Computed values

Q: What does SevenNet-0 (machine-learned potential) give for ordered Mg6ZnIn0.5Ga1.5 (P-6)?
A: The shear modulus (Hill average) is 9.60 GPa, the Young's modulus (Hill average) is 26.71 GPa, the highest zone-centre vibration of the computed cell is 222.3 cm⁻¹, the energy of mixing from Mg6ZnGa2 and Mg6ZnIn2 in the P-62m structure is 0.531 meV/atom, the Poisson's ratio (Hill average) is 0.391 and the longitudinal speed of sound in a polycrystal is 4.013 km/s.

Task: estimate the r²SCAN result for the (010) facet of LaN2 (C2/c) (4.1 Å film).
Answer: surface energy 1.23 J/m²

Task: estimate the GGA-PBEsol result for a neutral Hg interstitial in CdHg4S2Se3 (Imm2) (30-atom cell).
Answer: calculated gap between filled and empty levels 0.000 eV

Task: estimate the GGA-PBEsol result for KRbSn2SO2 (C2/m).
Answer: mean electron effective mass 0.10 electron masses